Computed values

Within HISS, a regular Si atom (as a self-trapping site) near the interface of HfO2/SiO2 on Si(001) (2.4 Å into the amorphous SiO2 from interface 1, the upper (001) face of Si against SiO2, at a site bonded to 4 O, Fermi level at the VBM of Si) (remark: one site in one model; not checked against measurements) is found to have a formation energy from the neutral site as built, charge 0 of 0.00 eV.

Within r2SCAN meta-GGA, a regular O atom (as a self-trapping site) near the interface of amorphous HfO2 on amorphous InGaZn4O7 (3.6 Å into the amorphous HfO2 from interface 2, at a site bonded to 3 Hf, Fermi level at the VBM of amorphous InGaZn4O7) (remark: one site in one model; not checked against measurements) is found to have a formation energy from the neutral site as built, charge +1 of -0.18 eV and a formation energy from the neutral site as built, charge 0 of 0.00 eV.